Calculated properties

[r2SCAN+rVV10] hydroxylated m-HfO2(-111) surface (OH coverage: 2.3 nm⁻² terminal, 2.3 nm⁻² bridging), band of the skeletal bend at C bonded to two C and N (mixed with the skeletal bend at CH bonded to two C; the 2nd highest in wavenumber of 3 such; one mode per cell) at the reacting site after the step OH* + aniline → NHPh* + H2O, 1.3 nm² cell (remark: such values missed their lab check in r2SCAN+rVV10; the product may have lower forms): harmonic vibrational wavenumber ν̃ = 558 cm⁻¹
[HSE06 ΔSCF on r2SCAN geometries] 4H-silicon carbide, Ga atom occupying a Si lattice site neighboring an interstitial F atom, 4H polytype, charge 0, on the Si site with 4 C at 1.89 to 1.90 Å, atom: F with 1 C at 1.47 Å and 1 Ga at 1.83 Å, part of the defect (remark: such values missed their lab check, which had only other elements): F 1s core-level binding energy shift relative to substitutional F on the C site in charge state +1 = -0.73 eV